At the DFT (r2SCAN) level, an interstitial Au atom in wurtzite beryllium oxide (P6₃mc) (remark: this charge state isn't settled) shows a distance from the Au atom to its nearest neighbour, Be (charge -2) of 2.02 Å, a distance from the Au atom to its nearest neighbour, Be (charge -3) of 2.00 Å and a distance from the Au atom to its nearest neighbour, Be (charge -5) of 2.01 Å.